{"compound": "Ta2NbGe4Si2", "system": "slab model of the (001) surface, approximately 13 Å thick, indexed in the ordered unit cell, with V on the outermost Ge sites", "method": "LDA", "electronic density of states near the Fermi level (within about 0.2 eV) [states/eV per atom]": 0.991, "spin polarisation near the Fermi level [%]": -12.51, "maximum local spin moment [μB]": 0.450}